formula	space group	case	theory	remark	result
Co2NiAl3	P3m1	-	r²SCAN	-	density of states within about 0.4 eV of the Fermi energy 0.615 states/eV per atom; spin polarisation near the Fermi level -44.30 %; largest local spin magnetic moment μ_spin 1.732 μB
Bi3Pd8Sr4Sb	Fmm2	-	BEEF-vdW	doubtful: it includes the strain energy of another functional's geometry	ΔH_f -0.6 eV/atom
cesium zirconate	Cmcm	neutral O interstitial (O_i), 36-atom host supercell	r²SCAN	-	maximum host-atom displacement 0.746 Å
Zn2CdBe2Se5	R3m	-	HSE	-	theoretical maximum bandgap in the neighbourhood of the Fermi energy 2.415 eV; theoretical highest occupied to lowest unoccupied eigenvalue gap 2.415 eV
SnSi2Ge3	C2/m	-	HSE	doubtful: it includes the strain energy of another functional's geometry	ΔH_f 0.1 eV/atom
HfPd5Al	P4/mmm	-	HSE	doubtful	density of states within about 0.4 eV of the Fermi energy 0.148 states/eV per atom
Ag2HgSiSe3Te	Cm	Br substituting for Se (site 2 of 2), 1 in 12	GGA-PBEsol	-	density of states within about 0.4 eV of the Fermi energy 0.118 states/eV per atom
Al2Rh4FeMn	P4/mmm	Rh-site Ag (Ag_Rh), 1 of 16 replaced	SCAN+rVV10	doubtful: it includes the strain energy of another functional's geometry	substitution energy E_sub 2.1 eV
La4GeAsS2	P2/m	-	HSE	-	density of states within about 0.4 eV of the Fermi energy 0.224 states/eV per atom
Ta5As2P3	P-6m2	P-site B (B_P) (site 2 of 2), 1 of 9 replaced	HSE	doubtful: it includes the strain energy of another functional's geometry	substitution energy E_sub 2.7 eV
CsRbAuCl	R3m	-	PET-OMAD-S (machine-learned potential)	-	mean atomic volume 40 A^3/atom
ZnCaSO	Pmm2	-	GGA-PBEsol	-	average nearest-neighbor distance around S (CN = 6) 2.615 Å
CuNi3	C2/m	(010) face, t_film = 4.9 Å	HSE	doubtful: the run may have ended in a false, metastable or unconverged electronic or spin state	total magnetic moment per atom 0.7 μB/atom
Fe2Pt2Ni5	-	(100) film, about 12 Å thick (on the ordered crystal's own axes), with Mn for the outermost Ni	HISS	-	total magnetic moment per atom 2.0 μB/atom
Sc2SiTe	R-3m	(10-10) surface, 4.5 Å film	r²SCAN	-	density of states within about 0.2 eV of the Fermi energy 0.688 states/eV per atom
Ni5Pt7	P2/m	neutral vacant Pt site (Va_Pt) (next to 2 Ni and 10 Pt), 24-atom host supercell	HSE	-	density of states within about 0.4 eV of the Fermi energy 0.425 states/eV per atom; spin polarisation near the Fermi level -22.39 %; net spin magnetisation per cell 14.69 μB; largest local spin magnetic moment μ_spin 1.395 μB